Formula  Symmetry  Case  Theory  Remark  Result
Au2 La1 Pt1  C2/c  at 3 GPa  HSE06 hybrid DFT  -  calculated energy gap 0.00 eV
Cs2HfF4Br2  C2/m  -  TM  doubtful: it relaxed to a cell whose proportions differ from the given one's by over 8%  E<sub>form</sub> -2.97 eV atom⁻¹